Calculations on PbZn$_{3}$Se$_{3}$Te (Imm2) (lattice parameters set to CdZn$_{3}$Se$_{3}$Te values) with HSE06 yield a mean distance to the nearest neighbour of 2.517 Å and a mean distance from the Pb site to its 4 nearest neighbours of 2.852 Å.